Computed values

Within ωB97M-V/C-PCM//B3LYP-D4, the reaction in water of the HF₂⁻ anion with the silicon nitride model compound Si(NH₂)₃-NHSiH₃ to break the Si–N bond (3 additional explicit waters, etchant concentration 1 mol/L, associative mechanism, alternative to the lowest-energy path located) (remark: this method missed its lab check; ωB97M-V's Si-N barriers are far below those from measured etch rates) is found to have a Gibbs energy barrier at 25 °C (largest rise from the reactants or any minimum reached first) of 74.8 kJ/mol.
Within RPBE//r²SCAN+rVV10, the reaction SiH4(g) → SiH3* + H* (dissociative adsorption; SiH3 goes to the C atom and H to the Si atom) at an atom of a step's edge and a top atom bonded to it (bare Si and bare C) on stepped (0001̄) surface of 4H-SiC (bilayer step height), all other surface sites capped by H (2.62 nm² surface cell) (remark: not checked against measurements) is found to have an adsorption energy before reaction (negative if bound) of 0.18 eV and a reaction energy (from the separated reactants to the product) of -2.31 eV.
the transition state of the gas-phase reaction HfCpCl3 + SiF(OSiH3)3 → HfCpCl2F + SiCl(OSiH3)3 (singlet path; second reactant: a molecular model of a fluoride; surface modeled: silica) was studied in ωB97X-D3(BJ) (remark: another of the model's groups binds in the highest saddle, which may lie too low), where its Hf-Cl distance (breaking bond) equals 2.67 Å, its Hf-Cl Mayer bond order (breaking bond) equals 0.48, its Si-F distance (breaking bond) equals 1.74 Å, its Si-F Mayer bond order (breaking bond) equals 0.78, its Hf-F distance (forming bond) equals 2.23 Å and its Hf-F Mayer bond order (forming bond) equals 0.35.
Nb on Hf's site in monoclinic HfO2 [P21/c] (charge +1, no free-carrier scattering, 1e20 defects/cm³, 300 K, relaxation-time approximation) was studied in r²SCAN + T-matrix and Boltzmann transport (remark: this method missed its lab check on dopants that give free carriers; the defect's scattering is probably a little low; the host's anharmonic force constants fit less well than usual), where its phonon frequency (below which 50% of the heat is carried) equals 2.3 THz and its phonon mean free path (below which 50% of the heat is carried) equals 42 nm.
Zn lattice-matched in-plane to an Os(0001) substrate was studied in r²SCAN+rVV10, where its biaxial misfit strain (positive if stretched) (against its own hcp (0001)) equals 5.2 % and its biaxial misfit strain (positive if stretched) (against fcc (111) at the same volume per atom) equals 0.4 %.
Within ωB97X-D3(BJ), gaseous Ni(NMe2)2 (name: bis(dimethylamido)nickel) (remark: a ground state's spin is unsure) is found to have a zero-point energy of 4.449 eV.
an isolated pair of neutral Cs and Au atoms (lowest electronic state found, the interaction energy over the bare nuclei's repulsion) was studied in scalar-relativistic r²SCAN (remark: not checked against measurements), where its screening function (0.9 Å apart) equals 0.00815, its screening function (1 Å apart) equals 0.00570, its screening function (1.1 Å apart) equals 0.00398, its screening function (1.2 Å apart) equals 0.00278, its screening function (1.3 Å apart) equals 0.00194 and its screening function (1.4 Å apart) equals 0.00136.
the gas-phase reaction MoCl5 + Si(OH)(NH2)3 → Mo(OSi(NH2)3)Cl4 + HCl (second reactant: a molecular model of a silanol on nitride; surface modeled: silicon nitride) was studied in transition-state theory with Eckart tunneling on ωB97M-V//ωB97X-D3(BJ) (remark: not checked against measurements; overstated, as the saddle lies below the reactants), where its log10 of the reaction probability per collision (100 °C, high-pressure limit) equals -4.6, its log10 of the reaction probability per collision (200 °C, high-pressure limit) equals -5.0, its log10 of the reaction probability per collision (300 °C, high-pressure limit) equals -5.2 and its log10 of the reaction probability per collision (400 °C, high-pressure limit) equals -5.4.
Within RPBE + transition-state theory with r²SCAN vibrations, Al vacancy in Ni5Al3 [Cmmm] (with the a axis shorter than b) (remark: the same calculation in r2SCAN missed its lab check on diffusion in compounds) is found to have a log10 of the defect's own diffusion coefficient in cm²/s at 300 °C (along c) of -12.4.
Within transition-state theory on rev-vdW-DF2//r²SCAN+rVV10, HCOOH adsorbed on clean W(110) surface (1.13 nm² supercell) (remark: this method missed its lab check on desorption) is found to have a Arrhenius activation energy of molecular desorption (250 °C) of 1.73 eV, a log10 of the rate constant of molecular desorption in s⁻¹ (150 °C) of -2.3, a log10 of the rate constant of molecular desorption in s⁻¹ (250 °C) of 1.7, a log10 of the rate constant of molecular desorption in s⁻¹ (350 °C) of 4.3 and a log10 of the rate constant of molecular desorption in s⁻¹ (450 °C) of 6.2.
the gas-phase protonolysis TS for Zn(C₂H₅)₂ + (CH₃)₂NNH₂ → Zn(CH₃N(CH₃)NH)(C₂H₅) + C₂H₆ (on the S = 0 spin surface) was studied in ωB97X-D3(BJ), where its H-C distance (forming bond) equals 1.45 Å and its H-C Mayer bond order (forming bond) equals 0.47.
the gas-phase reaction ScCp2(NiPr2) → ScCp2 + NiPr2 was studied in a collision-limit estimate on CCSD(T)//PBE0-D3(BJ) (remark: not checked against measurements), where its log10 of an upper bound on the high-pressure rate constant in s⁻¹ (200 °C) equals -13.8, its log10 of an upper bound on the high-pressure rate constant in s⁻¹ (300 °C) equals -7.7 and its log10 of an upper bound on the high-pressure rate constant in s⁻¹ (400 °C) equals -3.4.
An O atom (bonded to 1 In and 1 Ga; 3.94 Å from the defect) at interstitial H (charge -1; as a hydroxyl; nearest metals Zn at 2.5 Å, Ga at 2.7 Å, Ga at 2.8 Å, Zn at 2.8 Å and In at 2.9 Å) in a-InGaZnO₄ obtained at a quenching rate of 3 K ps⁻¹ was studied in HSE06 on r²SCAN geometries (remark: such values missed their lab check; a learned potential made the glass; metals trap two of the electrons, and in HSE06 such forms are almost never as stable as charge +1; the sign means little, as η is near 1), where its quadrupole coupling C_Q of ¹⁷O equals 5.34 MHz.
an isolated pair of neutral H and Ti atoms (lowest electronic state found, the interaction energy over the bare nuclei's repulsion) was studied in scalar-relativistic r²SCAN (remark: not checked against measurements), where its screening function (0.05 Å apart) equals 0.710, its screening function (0.07 Å apart) equals 0.634, its screening function (0.1 Å apart) equals 0.540, its screening function (0.125 Å apart) equals 0.479, its screening function (0.15 Å apart) equals 0.429 and its screening function (0.2 Å apart) equals 0.354.
A surface Si atom (bonded to 3 N, and to O of the adsorbate; 1.8 Å below the adsorbate-free surface's top heavy atom) beside reacted atomic O (turned into H2NO (with NH2 from the slab, on Si)) on β-Si₃N₄ (101̄0) with surface densities of 4.5 nm⁻² for NH₂ and 4.5 nm⁻² for NH (at a coverage of 0.76/nm²) was studied in PBEsol ΔSCF on r²SCAN+rVV10 geometries (remark: its lab check passed, but had no case like this; other products may be lower), where its core-level Si 2p3/2 binding energy (from the vacuum level of the adsorbate-free surface, calibrated to one measured line) equals 105.75 eV and its core-level Si 2p3/2 binding-energy shift (relative to the substrate's own line) equals 0.30 eV.
the reaction in water of the OH⁻ anion with the silicon nitride model compound Si(NH₂)F₂-NHSiH₃ to break the Si–N bond (3 additional explicit H₂O, etchant at 1 mol L⁻¹, associative reaction path) was studied in ωB97M-V/SMD//B3LYP-D4 (remark: this method missed its lab check), where its Gibbs energy of the product complex relative to the separated reactants (25 °C) equals -65.7 kJ/mol.
An O atom (of a hydroxyl; neighbours Ga at 1.85 Å (which has 4 O), Zn at 2.12 Å (5 O); H at 0.968 Å; 0.97 Å from the defect) at interstitial H (charge +1; as a hydroxyl; nearest metals Ga at 2.4 Å, Zn at 2.5 Å, Zn at 2.8 Å, Zn at 2.9 Å and Zn at 2.9 Å) in amorphous In-Ga-Zn oxide (In:Ga:Zn = 1:3:2) (1 eV broadening, energy scale calibrated to ZnO's measured peak) was studied in LAK with a full core hole on r²SCAN geometries (remark: such values missed their lab check; a learned potential made the glass), where its onset of the O K-edge absorption (where the cross-section reaches 0.25 Mb) equals 533.38 eV, its centroid of the O K-edge absorption (over 528 to 548 eV) equals 539.32 eV, its peak energy of the O K-edge absorption (1st of 2 peaks) equals 537.0 eV and its peak energy of the O K-edge absorption (2nd of 2 peaks) equals 542.7 eV.
Zn migration by the interstitial mechanism in MoSi2 [I4/mmm] was studied in RPBE on r²SCAN geometries (remark: not checked against measurements; may not be converged with the cell's size), where its solution energy at the highest saddle (against bulk Zn) equals 6.93 eV.
the gas-phase dissociation WCl5(NCMe)⁻ → WCl4(NCMe) + Cl⁻ (NCMe: acetonitrile) was studied in ωB97M-V//ωB97X-D3(BJ) (remark: not checked against measurements), where its dissociation energy at 0 K equals 2.08 eV.
The etch step (*Si)GeH2F + H2O(g) → *SiH + GeH2F(OH)(g) (H2O breaking the last Ge-Si back bond) on H-terminated Si(111) (one H per surface Si atom) (1.15 nm² surface cell) was studied in r²SCAN+rVV10, where its zero-point correction to the activation barrier (from the adsorbed state) equals -0.08 eV, its zero-point correction to the transition-state energy (relative to the separated reactants) equals -0.02 eV, its zero-point correction to the adsorption energy before reaction equals 0.06 eV and its zero-point correction to the reaction energy (from the separated reactants to the separated products) equals -0.01 eV.
Within r²SCAN, an O atom (of a hydroxyl; neighbours Zn at 2.05 Å (which has 5 O), Zn at 2.06 Å (4 O), In at 2.37 Å (5 O); H at 0.966 Å; 0.97 Å from the defect) at interstitial H (charge +1; as a hydroxyl; nearest metals Zn at 2.5 Å, Zn at 2.6 Å, In at 2.8 Å, Zn at 2.8 Å and Zn at 2.9 Å) in amorphous In-Ga-Zn-O (In:Ga:Zn = 1:1:2) (remark: not checked against measurements; a learned potential made the glass; without the cell's charged background, about 0.2 eV higher per unit of positive charge; with the core hole its sign may differ) is found to have an initial-state O 1s binding-energy shift (relative to its element's mean in the defect-free film) of 1.07 eV and an initial-state O 1s binding-energy shift (relative to the same atom without the defect) of 1.82 eV.
The reaction SiH2* → Si* + H2(g) (elimination from an adsorbed fragment; the group's H leaves with one of its own H atoms) bridging neighbouring atoms of two dimers in one row (Ge and Ge) on otherwise H-covered Si(001)-2×1, with its top layer of Ge (2.36 nm² cell) was studied in transition-state theory on ωB97M-V//r²SCAN+rVV10 with a CCSD(T) cluster correction (remark: not checked against measurements), where its log10 of the rate constant of crossing the barrier in s⁻¹ (400 °C) equals -2.1, its log10 of the rate constant of crossing the barrier in s⁻¹ (600 °C) equals 1.5, its log10 of the rate constant of crossing the barrier in s⁻¹ (800 °C) equals 3.8 and its log10 of the rate constant of crossing the barrier in s⁻¹ (1000 °C) equals 5.4.
Within optB88-vdW//rev-vdW-DF2, the surface reaction TiI₄(ads) + AlCl₂(ads) → AlCl₂I(ads) + TiI₃(ads) on Al-terminated Al₃Ti(110) (remark: the same calculation in rev-vdW-DF2 missed its lab check) is found to have an activation barrier from the separately adsorbed reactants of 0.22 eV.
the reaction RhCl(CO)₂* + AlH₃* → AlH₃Cl* + Rh(CO)₂* on the Al/Rh-terminated RhAl(110) surface was studied in rev-vdW-DF2 (remark: further bonds break past the saddle), where its Rh-Cl distance in the transition state (breaking bond) equals 2.50 Å, its Cl-Al distance in the transition state (forming bond) equals 3.39 Å, its magnitude of the transition state's imaginary frequency (rigid slab) equals 32 cm-1, its net Bader charge on the adsorbate in the transition state equals -0.98 e and its zero-point correction to the forward barrier equals 0.02 eV.